DFT results

We ran r²SCAN+U on tetragonal RaCd$_{2}$V$_{2}$O$_{8}$ (I4$_{1}$/acd, tetragonal) and found that its shear modulus is 32 GPa and its Young's modulus is 84 GPa.
When an orthorhombic Rb$_{2}$SbBr$_{5}$(102) slab (Pnma, orthorhombic) is calculated with r²SCAN+rVV10, the surface energy is 0.2 J/m².
When an orthorhombic Ba$_{3}$Sb$_{4}$(111) slab (Fdd2, orthorhombic) is calculated with r²SCAN+rVV10, the surface energy is 0.5 J/m².
We ran r²SCAN+rVV10 on orthorhombic Mg$_{2}$ZnTe$_{3}$ (Cmc2$_{1}$, orthorhombic) and found that its density is 4.35 g/cm³, its energy above competing phases is 13 meV/atom and its cohesive energy is 2.97 eV/atom.
When a monoclinic Cd$_{2}$Ge$_{2}$SbP$_{3}$(31$\bar{1}$) slab (C2, monoclinic) is calculated with r²SCAN+rVV10 (remark: may be polar), the surface energy is 0.8 J/m².
When CuIn2AsS2 (I-4m2) is calculated with r²SCAN+rVV10, the density is 5.15 g/cm³, the energy above competing phases is 34 meV/atom and the cohesive energy is 3.61 eV/atom.
We ran r²SCAN+U on Ca3WO6 (R-3) and found that its magnetic moment is 0.0 μB per atom.
When monoclinic CuSbS$_{3}$ (P2$_{1}$/c, monoclinic) is calculated with DD-RSH-CAM with spin-orbit coupling, the calculated band gap is 2.0 eV.
When Sc3TcGa2 (P-3m1) is calculated with r2SCAN, the magnetic moment is 0.0 μB per atom.
When a neutral O monovacancy in orthorhombic BaNb$_{8}$O$_{14}$ (Pbam, orthorhombic) (O-rich) is calculated with r2SCAN, the formation energy is 5.1 eV.
We ran r²SCAN, against HSE06's band edges on F at an interstitial site in orthorhombic CaSnO$_{3}$ (Pnma, orthorhombic) and found that its defect's donor level, below the conduction-band bottom is 1.90 eV, its defect's deepest level, from the nearer band edge is 1.90 eV and its defect's acceptor level, above the valence-band top is 2.29 eV.
We ran HSE06+D3 on monoclinic BaPb$_{7}$Ti$_{12}$O$_{32}$ (Cm, monoclinic) and found that its calculated band gap with spin-orbit coupling is 2.86 eV, its density is 6.34 g/cm³ and its energy above competing phases is 46 meV/atom.
We ran r2SCAN on tetragonal Mn$_{3}$Al$_{5}$ (P4/mmm, tetragonal) and found that its root-mean-square Fermi velocity is 4.64 10⁵ m/s, its plasma frequency along a is 4.00 eV, its plasma frequency along b is 4.00 eV and its plasma frequency along c is 2.50 eV.
We ran r2SCAN on a spinel ZnGa$_{2}$O$_{4}$(100) slab (Fd$\bar{3}$m, cubic) and found that its adsorption energy of H2O on a metal or metalloid ion is -1.41 eV, its adsorption energy of NH3 on a metal or metalloid ion is -1.48 eV and its adsorption energy of H2O on a metal or metalloid ion less that of NH3 is 0.07 eV.
When orthorhombic La$_{2}$Al$_{2}$Ge (Cmcm, orthorhombic) is calculated with r²SCAN+rVV10, the shear modulus is 47 GPa and the Young's modulus is 114 GPa.
We ran r2SCAN on BaSi2 (I41/amd) and found that its formation energy is -0.4 eV per atom. Measurements on BaSi2 (Pnma) find a formation enthalpy of -36.6 kcal/mol (298 K).
We ran r2SCAN on delafossite LuAgO$_{2}$ (R$\bar{3}$m, rhombohedral) and found that its volume is 16 Å³ per atom.
We ran HSE06 with spin-orbit coupling on tetragonal AgIn$_{2}$AsSe$_{2}$ (I$\bar{4}$m2, tetragonal) and found that its excess of the least direct gap over the band gap by HSE06 with spin-orbit coupling is 0.00 eV and its narrowing of HSE06's band gap by spin-orbit coupling is 0.09 eV.
We ran r2SCAN on Ruddlesden-Popper Ba$_{2}$ZrO$_{4}$ (I4/mmm, tetragonal) and found that its elongation of the equilibrium shape is 1, its flatness of the equilibrium shape is 1.44, its share of the equilibrium shape on its main form of face is 40 %, its mean surface energy of the equilibrium shape is 0.83 J/m², its formation energy of a 5 nm particle is -3.259 eV per atom and its sphericity of the equilibrium shape is 0.87.
We ran HSE06 on orthorhombic Tb$_{2}$TeS$_{2}$ (Immm, orthorhombic) (remark: 4f levels left out) and found that its calculated band gap is 2.5 eV.
When orthorhombic KPtSn$_{2}$ (Cmcm, orthorhombic) is calculated with r2SCAN, the bulk modulus is 34 GPa.
We ran r2SCAN on cubic LiPd$_{6}$Ge (Fm$\bar{3}$m, cubic) and found that its shear modulus is 38 GPa and its Young's modulus is 106 GPa.
We ran r2SCAN on cubic Zr$_{7}$Se (Fm$\bar{3}$m, cubic) and found that its density is 6.80 g/cm³, its energy above competing phases is 266 meV/atom, its cohesive energy is 5.43 eV/atom and its states at Fermi level is 0.98 per eV per atom.
When orthorhombic Ca$_{3}$InP$_{3}$ (Pnma, orthorhombic) is calculated with r²SCAN+rVV10, the formation energy is -1.2 eV per atom.
We ran r2SCAN on an isolated Ge solute atom in orthorhombic WB and found that its heat of solution of Ge is 3.53 eV, its heat of solution of Ge at saturation is 3.53 eV and its change of volume by one atom of Ge is 10.4 Å³.
When the (210) surface of Ta4GeB (P4/mcc) is calculated with r2SCAN, the surface energy is 3.0 J/m².
We ran r2SCAN on tetragonal SrRhSi (P4/nmm, tetragonal) and found that its bulk modulus is 41 GPa.
We ran r2SCAN on tetragonal Sm$_{2}$PdO$_{4}$ (I4/mmm, tetragonal) and found that its density is 8.19 g/cm³ and its energy above competing phases is 70 meV/atom.
We ran HSE06 on GeBr2F2 (C2/c) and found that its calculated band gap is 4.8 eV.
When the (103) surface of CuBe2GaS4 (I-4) is calculated with r2SCAN, the surface energy is 0.8 J/m².
When D03 FeCo$_{3}$ is calculated with r2SCAN, the density is 8.64 g/cm³, the energy above competing phases is 29 meV/atom, the cohesive energy is 4.79 eV/atom and the states at Fermi level is 0.89 per eV per atom.
We ran r²SCAN+rVV10 on monoclinic HfIn$_{31}$Sn$_{16}$S$_{16}$ (P2, monoclinic) (remark: the magnetic order is undecided) and found that its largest atomic moment is 0.26 μB, its magnetisation is 0.00 T, its size of the spin polarisation at Fermi level is 0.00 % and its lead of parallel spins over the best other order is -2 meV per magnetic atom.